r²SCAN+rVV10 with PBEsol's Born charges and ε∞ run on Y/Al co-doped SrTiO3 perovskite (6 Y replacing Sr and 6 Al replacing Ti per 8 f.u.), one quasi-random cell, stress-free, space group Pm, pseudocubic axes a ≤ b ≤ c, single domain at 0 K and fixed strain (remark: not checked against measurements; omits the quantum motion that keeps real SrTiO3 non-polar) finished: permittivity between fields of ±1 MV/cm (along a) = 26.0, polarization induced by 1 MV/cm (along a) = 2.21 μC/cm², energy density stored at 1 MV/cm (along a) = 1.11 J/cm³
rev-vdW-DF2 run on reaction Cu(dmap)2* → Cu(dmap)* + dmap* on Cu(111), dmap: 1-dimethylamino-2-propoxide (remark: this method puts whole depositions too far uphill) finished: reaction energy (each species adsorbed separately) = -0.47 eV
scalar-relativistic r²SCAN run on isolated Ar⁰–Ti⁰ atom pair, lowest electronic state found, spin-unrestricted finished: net number of unpaired spins (0.2 Å apart) = 2, net number of unpaired spins (0.25 Å apart) = 0.00, net number of unpaired spins (0.3 Å apart) = 0.00, net number of unpaired spins (0.35 Å apart) = 0.00, net number of unpaired spins (0.4 Å apart) = 2, net number of unpaired spins (0.45 Å apart) = 2
rev-vdW-DF2 on r²SCAN+rVV10 geometries run on one He atom on free-standing graphene with a ten-atom hole (two fused rings) whose 8 rim atoms each carry one H (remark: r2SCAN+rVV10 missed its lab check on the few such cases measured; partly strain, at r2SCAN+rVV10's lattice constant) finished: energy relative to the free gas (at the transition state for passing through) = 0.094 eV, barrier to pass through the sheet from its physisorption well = 0.116 eV
rev-vdW-DF2 run on reaction Al(dmap)I2* → AlI2* + dmap* on Al/Ni-terminated NiAl(110), dmap: 1-dimethylamino-2-propoxide (remark: this method missed its lab check; the barrier may be far too high, as the path may not begin at the reactant's lowest pose; DFT didn't follow the whole path) finished: energy of the transition state relative to the gas-phase reactant = -0.71 eV
RPBE on r²SCAN+rVV10 geometries run on one Rh atom on free-standing monolayer 1H-MoSe2 with two Se vacancies, one in each face and as close as they can be (remark: not checked against measurements; the saddle is unconfirmed; leaving the opening costs more) finished: barrier to pass through the sheet from where it lands = 1.68 eV
RPBE ΔSCF on r²SCAN+rVV10 geometries run on bare (110) face of RuAl, surface Ru atom (bonded to 6 Al and 4 Ru, and to Cl of the adsorbate; 0.1 Å above the adsorbate-free surface's top heavy atom; one of 2 alike) beside reacted BCl3 (split into BCl2 (on Ru) and Cl (on Al and Ru)), coverage 1.00 per nm² (remark: its lab check passed, but had no case like this; other products may be lower) finished: core-level Ru 3d5/2 binding-energy shift (relative to the substrate's own line) = -0.02 eV
ωB97X-D3(BJ) run on gaseous GaH3(py), name: trihydrido(pyridine)gallium finished: Hirshfeld charge on the Ga atom = 0.19 e, Hirshfeld charge on each lone H on the central Ga = -0.16 e, Hirshfeld charge on the pyridine ligand = 0.30 e
r²SCAN-D4//ωB97X-D3(BJ) run on reaction RuF4(g) + e⁻ → RuF3(g) + F⁻(g) (remark: not checked against measurements) finished: thermochemical threshold energy at 0 K = 0.68 eV
PBEsol (partly with r²SCAN force constants) + Boltzmann transport (3- and 4-phonon and isotope scattering) run on indium phosphide, 300 K, relaxation-time approximation finished: phonon frequency (below which 10% of the heat is carried) = 0.49 THz, phonon frequency (below which 50% of the heat is carried) = 1.4 THz, phonon frequency (below which 90% of the heat is carried) = 2.5 THz
HISS run on molecular O2 interstitial defect in amorphous GaZnO (Ga/Zn = 1/5), at a site beside a void where it rests at charge 0 as a triplet O2 molecule, with O bonded to Zn at 2.49 Å, and O bonded to no metal (remark: a learned potential made the glass; not checked against measurements, and a related check on crystals missed; one site in one model) finished: effective correlation energy U = 0.06 eV
transition-state theory on r²SCAN+rVV10 run on amorphous HfO2 with 6.7×10¹⁴ OH/cm², reaction C4H10O3P* + H* → BuPO3H2 at a full inhibitor layer of butylphosphonic acid (bound by BuPO3H2 + OH* → PC4H10O3* + H2O; 3.3 per nm²), 1.19 nm² cell (remark: this method missed its lab check on layers' densities and losses; one patch of a glass that a learned potential made; other bonds change too; with estimated vibrations) finished: Arrhenius activation energy of desorption of the gaseous product (250 °C) = 3.13 eV, log10 of the prefactor of desorption of the gaseous product in s⁻¹ (250 °C) = 21.0, log10 of the rate constant of desorption of the gaseous product in s⁻¹ (250 °C) = -9.2
r²SCAN with HSE06 band edges run on α-aluminum fluoride, point defect Cr(i) (remark: a lower state may be missing; an unsure finite-size correction; such peaks were too low in GaN) finished: emission peak if radiative (hole capture at charge +1) = 3.93 eV
r²SCAN+rVV10 run on a shorted capacitor of wurtzite Al0.67Sc0.33N (0001) between V-ended VN(111) electrodes, 8 cation planes thick, ordered alloy with zigzag chains of the rarer cation, rock-salt VN strained to fit the film, abrupt single-domain model, at the interface that the polarization points away from (remark: not checked against measurements; an electrode reconstructed) finished: distance from the film's outermost cations to the electrode's first plane = 2.35 Å, buckling of the electrode's first plane = 0.13 Å, Bader charge of the nearer half of the electrode = 4.86 e/nm², mean Bader charge of the film's outermost N = -2.13 e, greatest height of the film's N beyond its outermost cations = 0.84 Å
transition-state theory on optB88-vdW//r²SCAN+rVV10 run on Ru (0001), bare, reaction Hf(NMe2)4 → C8H23HfN4* + H* (by C-H scission; Hf(NMe2)4 = tetrakis(dimethylamido)hafnium) at a full inhibitor layer of butanoic acid (bound by nPrCOOH → C4H7O2* + ½ H2; 6.3 per nm²), 1.57 nm² cell, gas at 10 Pa (remark: not checked against measurements; from a constrained structure, not a true saddle; the inhibitors move aside, over an unknown barrier; with estimated vibrations) finished: Arrhenius activation energy of the reaction from the adsorbed state (250 °C) = 7.46 eV, log10 of the rate constant of the reaction from the adsorbed state in s⁻¹ (250 °C) = -63.2, log10 of the reaction probability per collision (250 °C) = -76.1
PBEsol ΔSCF on r²SCAN+rVV10 geometries run on bare (111)-oriented rhodium surface, C atom (in C6H14NSi; bonded to H, N and 2 C; one of 2 alike) of reacted SiH3(NiPr2) (split into C6H14NSi (on Rh) and 3 × H (on Rh)), coverage 1.01 per nm² (remark: its lab check passed, but had no case like this; other products may be lower; the hole is probably overscreened in this small cell; a charge-transfer final state, so the main line may lie higher) finished: core-level C 1s binding energy (from the Fermi level, calibrated to one measured line) = 285.83 eV
PBEsol on HSE06 geometries run on wurtzite AlN [P63mc], Si on Al's site, charge 0, spin 1/2, about Cs symmetry (remark: this charge is never the stable one) finished: net spin on all the Al atoms = 0.41 electrons, net spin on all the N atoms = 0.42 electrons, net spin on all the Si atoms = 0.17 electrons
PBE0-D3(BJ)//ωB97X-D3(BJ) run on gas-phase dissociation SnH3(vinyl) → SnH3 + C2H3 (remark: not checked against measurements) finished: bond dissociation energy at 0 K = 3.12 eV
transition-state theory on rev-vdW-DF2//r²SCAN+rVV10 run on OH-functionalized 4H-SiC(0001) with one group on each top-layer Si atom, reaction O-H* + RuO4 → O-RuO3(OH)*, 0.98 nm² cell, gas at 10 Pa (remark: this method missed its lab check on sticking probabilities; a higher saddle may lie on the way; an electron probably moves on adsorption; on the hexagonally stacked one of this polytype's two terraces; the path was followed in a higher electronic state; the product can fall back, so it assumes a further step that takes 1 s) finished: log10 of the net rate per site in s⁻¹, ignoring competing reactions (150 °C) = -23.5, log10 of the net rate per site in s⁻¹, ignoring competing reactions (250 °C) = -21.5, log10 of the net rate per site in s⁻¹, ignoring competing reactions (350 °C) = -20.0, log10 of the net rate per site in s⁻¹, ignoring competing reactions (450 °C) = -19.0
HSE run on gallium phosphide, point defect H(i), charge 0, spin 1/2, about C3v symmetry, nucleus: P with 1 H at 1.50 Å and 4 Ga at 2.38 to 2.63 Å, 2.63 Å from the atom with the most spin (remark: this charge is never the stable one; the isotropic part lacks core polarization) finished: principal ³¹P hyperfine value (smallest in size) = 103 MHz, principal ³¹P hyperfine value (middle in size) = 152 MHz, principal ³¹P hyperfine value (largest in size) = 152 MHz
transition-state theory on r²SCAN+rVV10 run on S_1 on clean TiN(100) (remark: this method missed its lab check on barriers; the program warned about an electronic state) finished: rate per path of hopping in the easiest direction (25 °C) = 1e+08 s⁻¹, rate per path of hopping in the easiest direction (100 °C) = 7.3e+08 s⁻¹, rate per path of hopping in the easiest direction (250 °C) = 7.1e+09 s⁻¹, rate per path of hopping in the easiest direction (400 °C) = 2.5e+10 s⁻¹
optB88-vdW//rev-vdW-DF2 run on Langmuir–Hinshelwood step Al(CH3CH(CH2)CH3)2* + TiF4* → Al(CH3CH(CH2)CH3)2F* + TiF3* on the Al-terminated Al3Ti(110) slab (remark: this method puts whole depositions too far uphill) finished: reaction energy (each species adsorbed separately) = 0.50 eV
ωB97M-V//r²SCAN+rVV10 run on amorphous SiO2 with 4.1×10¹⁴ OH/cm², reaction O-[C4H12NSi]* + HfCp(NMe2)3 → O-Hf(C5H5)(NMe2)2* + [C4H12NSi]NMe2 (HfCp(NMe2)3 = (cyclopentadienyl)tris(dimethylamido)hafnium) at a full inhibitor layer of bis(dimethylamino)dimethylsilane (bound by SiMe2(NMe2)2 + H* → SiC4H12N* + C2H7N; 2.1 per nm²), 1.45 nm² cell (remark: not checked against measurements; an unconfirmed saddle; one patch of a glass that a learned potential made; the slab has a lower form) finished: transition-state energy (relative to the separated reactants) = 1.32 eV, activation barrier (from the adsorbed state) = 2.25 eV
HSE run on polar orthorhombic (Pca21) ZrO2 with Al on 6.25% of the cation sites and Ta on 6.25% of the cation sites, stress-free, one quasi-random Zr28Al2Ta2O64 cell (remark: not checked against measurements) finished: mean optical permittivity = 4.63